Computed values

Within r2SCAN, intermetallic Cu5AuZn6 in Cmmm, orthorhombic is found to have an imaginary part of the interband dielectric function at 0.5 eV of 59, an imaginary part of the interband dielectric function at 0.75 eV of 15, an imaginary part of the interband dielectric function at 1 eV of 6.1, an imaginary part of the interband dielectric function at 1.25 eV of 3.0, an imaginary part of the interband dielectric function at 1.5 eV of 1.8 and an imaginary part of the interband dielectric function at 2 eV of 5.5.
Within r2SCAN+rVV10 shifted to the HSE06 gap, the vanadium selenide VSe4 in C2/c, monoclinic is found to have a long-wavelength refractive index of 2.94, an electronic part of the relative permittivity (εel) of 8.63, a real part of the complex refractive index at 589 nm of 3.52, an optical anisotropy Δn in the long-wavelength limit of 0.128, a double refraction for 589 nm light of 0.178 and an absorption threshold for vertical transitions at α = 1 μm⁻¹ of 1.65 eV.
intermetallic Pd5AuIn2 in Pbam, orthorhombic was studied in r2SCAN, where its worst-axis resistivity scaling figure of merit ρ0 × λ equals 18.4 ×10⁻¹⁶ Ω m².
Within r2SCAN+rVV10, C24H28Ni2 in P-1 is found to have a Vzz(Ni) of 8.57 ×10²¹ V/m², a quadrupole asymmetry parameter for nickel of 0.66, a Ni quadrupolar coupling constant CQ (absolute value) of 33.6 MHz and a maximum nickel nuclear quadrupole resonance (NQR) frequency of 18.0 MHz.
Within r2SCAN, the calcium rhodium arsenide Ca3Rh2As2 in Pbcm, orthorhombic is found to have a Ca 3d partial density of states at the Fermi level per eV per Ca atom of 0.14, a Rh 4d partial density of states at the Fermi level per eV per Rh atom of 0.30, an As 4s partial density of states at the Fermi level per eV per As atom of 0.015 and an As 4p partial density of states at the Fermi level per eV per As atom of 0.20.
the chromium tin tantalum oxide CrSnTaO6 in P-31c, trigonal was studied in r2SCAN+U, where its K0 equals 199 GPa.
the rubidium thallium bromide RbTl3Br8 in C2/m, monoclinic was studied in r2SCAN+SOC, where its spin-orbit-induced spin splitting in the valence band equals 0.00 meV, its spin-splitting parameter α of the valence band equals 0.00 eV Å, its conduction-band spin splitting equals 0.00 meV and its spin-splitting strength α in the conduction band equals 0.00 eV Å.
Within r2SCAN+rVV10, C6H6BrCdNO3 in P-1, triclinic is found to have an energy offset between the first and second valence bands of 0.00 eV.